Simulation summary

Compound	Symmetry	Case	Theory	Remark	Result
GdNi₃ intermetallic	R-3m, #166	(01-12)-oriented surface, terminated by 3 Ni, with Gd beneath	DFT (r2SCAN)	-	surface energy 1.77 J/m2
half-Heusler DyPdBi	-	Sn atom occupying a Bi lattice site (Sn_Bi), in the growth that favours it most	r2SCAN with HSE06 band edges	Its formation energy is below zero at every Fermi level, so either the crystal takes up this defect in bulk, or a competing phase that would limit it isn't listed	formation energy (E_F = E_g/2) -0.37 eV
Sb₂TeSe₂	R3m, #160	N atom occupying a Se lattice site (N_Se), site 3a at 0 0 0.83, in the growth that favours it most	r2SCAN+rVV10 with HSE06 band edges	-	formation energy (charge 0, Fermi level at VBM) 2.77 eV; formation energy (charge -1, Fermi level at VBM) 2.77 eV
(001)-oriented Magnéli phase V₄O₇ surface	-	O-terminated, with V beneath	DFT (r2SCAN)	-	outward displacement of the outermost O atoms relative to the slab centre -0.05 angstrom